Calculated properties

Q: What does HSE12s give for a freestanding sheet of ordered SnSe$_{0.5}$Te$_{0.5}$ (under an in-plane biaxial strain of +1%)?
A: The ionization energy is 4.6 eV.

Q: What does WC+SOC give for a sheet of Mo2S2SeTe (remark: doubtful)?
A: The ionization energy is 5.6 eV.

Q: What does TASK give for a freestanding sheet of InSiTe$_3$ (under an in-plane biaxial strain of +3%)?
A: The ionization energy is 5.7 eV.

Q: What does r2SCAN give for a freestanding sheet of B$_2$NSb (under an in-plane biaxial strain of +2.25%)?
A: The ionization energy is 4.8 eV.